Simulation summary

Crystal  Case  Theory  Remark  Quadrupole coupling C_Q of ¹⁷O [MHz]
low-density amorphous InGaZnO4 (5.53 g/cm³)  O atom (bonded to 1 In, 1 Ga and 2 Zn; to 1 In and 3 Zn without the defect; 3.56 Å from the defect) at interstitial H (charge -1; as a hydroxyl; nearest metals Zn at 2.4 Å, Zn at 2.6 Å, In at 2.8 Å, Zn at 3.2 Å and In at 3.3 Å)  HSE06 on r²SCAN geometries  such values missed their lab check; a learned potential made the glass; metals trap two of the electrons, and in HSE06 such forms are almost never as stable as charge +1; the sign means little, as η is near 1  -3.50
non-crystalline In-Ga oxide of metal composition In:Ga = 1:1  O atom (bonded to 2 In and 1 Ga; 3.71 Å from the defect) at an O vacancy (charge 0; the missing O was bonded to 3 In; nearest metals In at 1.7 Å, In at 1.9 Å, In at 2.6 Å, Ga at 3.4 Å and Ga at 3.5 Å)  LAK on r²SCAN geometries  such values missed their lab check; a learned potential made the glass  3.36
a-InGaZnO (In:Ga:Zn = 2:1:1)  O atom (bonded to 2 In, 1 Ga and 1 Zn; 2.74 Å from the defect) at interstitial H (charge -1; as H on metal; nearest metals In at 1.8 Å, Zn at 1.9 Å, Zn at 1.9 Å, Zn at 2.3 Å and Ga at 3.2 Å)  LAK on r²SCAN geometries  such values missed their lab check; a learned potential made the glass; usually not the lowest form at this charge  -2.16
non-crystalline In-Zn oxide of metal composition In:Zn = 1:3  O atom (bonded to 4 Zn; 2.66 Å from the defect) at interstitial H (charge -1; as H on metal; nearest metals Zn at 1.7 Å, Zn at 1.7 Å, In at 2.6 Å, Zn at 2.8 Å and Zn at 3.0 Å)  HSE06 on r²SCAN geometries  such values missed their lab check; a learned potential made the glass; usually not the lowest form at this charge; includes a lasting rearrangement of the glass  2.52